Simulation summary

According to r2SCAN meta-GGA, the (0 1 0) surface of plumbous oxide [P2₁2₁2₁] (8.2 Å thick film) has an IP of 4.60 eV.

At the DFT (PBEsol) level, ZnNiRhV [P4mm] (remark: without LO-TO splitting) shows a maximum zone-center phonon frequency (no LO-TO splitting) of 284 cm⁻¹.